Computed values

1. CuIn$_{0.875}$B$_{0.125}$S$_2$ in I$\bar{4}$2d, No. 122, randomly mixed alloy: DFT (r2SCAN) cell volume per atom 20.3 Å^3/atom